r²SCANh gives trigonal S₂Sc₂Se₃Zn₂ in P-3m1 (fixed Zn₂Al₂S₂Se₃ cell) a calculated VBM–CBM gap of 1.1 eV.